| Compound | Space group | Case | Method | Remark | Result |
|---|---|---|---|---|---|
| an extra Ni atom in amorphous Si4O5N2 | - | charge -1, mean over cells' lowest sites | DFT (r2SCAN) | this method missed its lab check; a learned potential made the glass | shortest interatomic distance from Ni 1.96 Å |
| SiC (silicon carbide) | F$\bar{4}$3m, #216 | Si-site Ni at the 90° C-core Shockley partial, Burgers vector 1/6⟨112⟩, line along ⟨110⟩, glide plane (111), core structure: glide set, with the double-period reconstruction, one defect per 12.3 Å of line | DFT (r2SCAN) | - | nearest-neighbour distance of Ni in the bulk, charge state -1 1.98 Å; q_Löwdin(Ni), bulk, defect charge -1 1.12 e; Hirshfeld μ(Ni), bulk site, charge state -1 1.56 μ_B |